{"formula": "oxygen vacancy with incorporated hydrogen near the interface between amorphous La2O3 and the amorphous SiO2 beneath it", "case": "at a depth of 3.1 Å in amorphous La2O3 from interface 1", "xc": "r²SCAN", "remark": "one site in one model; the glass itself may hold the carrier; a lower electronic state wasn't relaxed; the same calculation in HSE06 missed its lab check", "(0/-1) charge transition level above the VBM of amorphous La2O3 [eV]": 3.61}
{"formula": "amorphous oxide of In and Zn in the atomic ratio 5:1", "case": "O atom (neighbours In at 2.04 Å (which has 5 O), In at 2.07 Å (6 O), In at 2.11 Å (5 O)), defect-free, quenched sample 5, rearranged to a lower-energy structure, broadened by 1 eV, energy axis aligned to the experimental ZnO peak", "xc": "r²SCAN with a full core hole", "remark": "such values missed their lab check; a learned potential made the glass", "O K-edge onset energy (σ = 0.25 Mb) [eV]": 531.05, "O K-edge XAS intensity-weighted average energy (IWAE, 528–548 eV) [eV]": 538.52, "oxygen K-edge absorption peak energy (1st of 4 peaks) [eV]": 534.1, "hν at the 2nd of 4 O K-edge absorption maxima [eV]": 537.3, "energy position of peak 3 of 4 in the O K-edge absorption spectrum [eV]": 539.8, "O K-edge XAS peak position (4th of 4 peaks) [eV]": 542.4}
{"formula": "SiC", "sg": "P63mc", "case": "fluorine interstitial at the 30-degree C-core basal-plane Shockley partial, 4H polytype, Burgers vector 1/3⟨1-100⟩, line along ⟨11-20⟩, glide plane (0001), core structure: glide set, with its core atoms paired along the line, one defect per 12.3 Å of line", "xc": "HSE06 on r²SCAN geometries", "remark": "not checked against measurements", "thermodynamically stable defect charge state at the core, midgap Fermi level [e]": -1, "ground-state charge of the defect in bulk material away from the dislocation, E_F at the middle of the band gap [e]": -1, "charge transition level ε(+1/0) at the dislocation core, relative to the bulk VBM [eV]": 0.82, "charge transition level ε(0/-1) at the dislocation core, relative to the bulk VBM [eV]": 0.85, "(+1/-1) transition level above the bulk valence band maximum for the defect in bulk material [eV]": 0.96}
{"formula": "alpha-Al2O3", "case": "osmium incorporated on the aluminum sublattice, q = +1, S = 1, approximate C1 symmetry", "xc": "r²SCAN on HSE06 geometries", "remark": "not fully relaxed", "spin population summed over all Al atoms [electrons]": 0.04, "spin population summed over all O atoms [electrons]": 0.52, "spin population summed over all Os atoms [electrons]": 1.44}
{"formula": "β-Si3N4(0001) with 6.0 OH and 6.0 NH per nm²", "case": "band of the rock of CH3 bonded to Si (the highest in wavenumber of 3 such; 3 modes per cell) at the reacting site after the step O-H* + SiMe3(NMe2) → O-SiMe3* + HNMe2, 1.5 nm² cell", "xc": "r²SCAN+rVV10", "remark": "such values missed their lab check in r2SCAN+rVV10; the product may have lower forms", "ν̃_harm of the band's lowest-wavenumber component [cm^-1]": 854, "harmonic wavenumber of the highest mode in the band [cm^-1]": 871, "harmonic wavenumber for polarization perpendicular to the surface [cm^-1]": 870, "ω_harm (E ∥ surface) [cm^-1]": 859}
{"formula": "gas-phase dissociative ionization e⁻ + W(O)Et4 → WEt4⁺ (rearranged) + O + 2 e⁻", "xc": "ωB97M-V//ωB97X-D3(BJ)", "remark": "not checked against measurements", "thermochemical onset at 0 K [eV]": 12.45}
{"formula": "ordered Hf0.5Zr0.5O2", "sg": "Pc", "case": "tungsten incorporated on the hafnium sublattice next to hydrogen in an interstitial position, total spin moment of 1 μB in the -2 charge state and 0 μB in the -3 charge state, with a metastable structure in the -3 charge state", "xc": "HISS", "remark": "the host also self-traps holes; such values missed their lab check", "luminescence band width at 0 K for capture of a hole by the defect with charge -3 [eV]": 0.48}
{"formula": "amorphous Ga-Zn oxide (Ga:Zn = 1:5)", "case": "O atom (bonded to 1 Ga and 2 Zn; 2.93 Å from the defect) at interstitial H (charge -1; as a hydroxyl; nearest metals Zn at 2.4 Å, Zn at 2.5 Å, Zn at 2.5 Å, Zn at 2.8 Å and Zn at 3.1 Å)", "xc": "LAK on r²SCAN geometries", "remark": "such values missed their lab check; a learned potential made the glass; it may ionize in a larger cell; metals trap two of the electrons, and in HSE06 such forms are almost never as stable as charge +1; the sign means little, as η is near 1", "C_Q (e²qQ/h) of ¹⁷O [MHz]": -3.54}